Calculated properties

At the r2SCAN level, La4InGa2 (space group R-3m, #166) (remark: elastically unstable) shows a 11 component of the elastic stiffness tensor in Voigt notation of 60.2 GPa, a 12 component of the elastic stiffness tensor in Voigt notation of 45.4 GPa, a 13 component of the elastic stiffness tensor in Voigt notation of 20.6 GPa, a 33 component of the elastic stiffness tensor in Voigt notation of 79.3 GPa, a 44 component of the elastic stiffness tensor in Voigt notation of 6.0 GPa and a 14 component of the elastic stiffness tensor in Voigt notation of -9.0 GPa.
According to r2SCAN+U+rVV10, KSrCoCl5 (space group C2/c, #15) has a site-resolved magnetic moment (Co) of 2.60 Bohr magnetons.